Simulation summary

a free-standing (010) film of 6 cation layers cut from polar orthorhombic (Pca21) HfO2, polar axis c, at -1.5% biaxial strain, bare / r2SCAN+rVV10 (remark: the same calculation in HSE06 missed its lab check; the k-mesh can miss a band edge) / ionisation energy I from bulk E_v (mean of top and bottom faces): 8.04 eV
4H-SiC, (O_C + B_Si) complex, 4H polytype, charge 0, spin 1/2, on the hexagonal site of C and the quasi-cubic site of Si, about Cs symmetry, nucleus: Si with 1 O at 1.85 Å and 3 C at 1.85 to 1.86 Å, 3.6 Å from the atom with the most spin, mean of 2 alike / DD-PBE0 on HSE06 geometries (remark: rough, as it's sensitive to the k-mesh; the isotropic part lacks core polarization) / ²⁹Si isotropic hf coupling (A_xx + A_yy + A_zz)/3: -20.4 MHz / ²⁹Si dipolar hyperfine coupling T (A∥ = a_iso + 2T): -4.17 MHz
Ge dangling bond backed by two Si and one Ge near the interface of SiO₂ on relaxed Si₀.₅Ge₀.₅(001), 0.9 Å into the Si0.5Ge0.5 from interface 1, total charge 0, reaction: Ge• + H2O → Ge-OH + H / RPBE (remark: one path at one site in one model; the released atom ends up bonded, not free; the products have a lower arrangement; not checked against measurements) / final-state energy relative to the isolated neutral dangling bond and gas-phase H₂O: 0.92 eV
a-GaZnO (Ga:Zn = 1:2), O atom (bonded to 2 Ga; 3.83 Å from the defect) at an O vacancy holding two H (charge +2; as one H on metal and a hydroxyl; the missing O was bonded to 2 Ga and 1 Zn; nearest metals Ga at 1.8 Å, Ga at 1.9 Å, Zn at 2.3 Å, Zn at 2.7 Å and Zn at 3.6 Å) / LAK on r2SCAN geometries (remark: such values missed their lab check; a learned potential made the glass) / C_Q (e²qQ/h) of ¹⁷O: -4.42 MHz
CuAl₂ [I4/mcm, no. 140], interstitial-interstitial C–O complex, θ phase structure, 96-site supercell / DFT-r2SCAN (remark: not checked against measurements) / binding energy E_b in the most energetically favorable arrangement identified (positive values indicate attraction): 0.120 eV
AlN(0001), with NH2 on three in four of the top Al atoms and NH3 on the rest, reaction N-H* + MoO2Cl2 → N-MoO2Cl* + HCl, 1.00 nm² cell, gas at 10 Pa / transition-state theory on ωB97M-V//r2SCAN+rVV10 (remark: r2SCAN+rVV10 missed its lab check on sticking probabilities; a higher saddle may lie on the way; a lower path may exist; includes a surface proton's move; other bonds change too; the polar slab has an unscreened field; the saddle may be that of another motion) / Arrhenius activation energy of the surface reaction starting from the adsorbed state at 250 °C: 0.65 eV / log10 of the first-order rate constant for reaction of the adsorbed species, in s⁻¹, at 250 °C: 7.1
amorphous InGaZnO4, Zn atom (bonded to 4 O; to 5 O without the defect; 2.44 Å from the defect) at an O vacancy holding one H (charge +1; as H on metal; the missing O was bonded to 2 Ga and 1 Zn; nearest metals Ga at 1.9 Å, Zn at 2.4 Å, Ga at 2.9 Å, Ga at 3.0 Å and In at 3.5 Å) / DFT-r2SCAN (remark: not checked against measurements; a learned potential made the glass; without the cell's charged background, about 0.2 eV higher per unit of positive charge; with the core hole its sign may differ) / initial-state Zn 1s core-level shift (CLS) from the mean Zn binding energy in the defect-free film: 0.53 eV / Zn 1s BE shift (initial state only, same atom, defective minus pristine): 0.56 eV
isolated He⁰–Na⁰ atom pair, lowest electronic state found / scalar-relativistic r2SCAN / highest occupied molecular orbital energy at a separation of 0.25 Å: -3.71 eV / highest occupied molecular orbital energy at a separation of 0.3 Å: -3.58 eV / highest occupied molecular orbital energy at a separation of 0.35 Å: -3.48 eV / highest occupied molecular orbital energy at a separation of 0.4 Å: -3.41 eV / highest occupied molecular orbital energy at a separation of 0.45 Å: -3.34 eV / highest occupied molecular orbital energy at a separation of 0.5 Å: -3.26 eV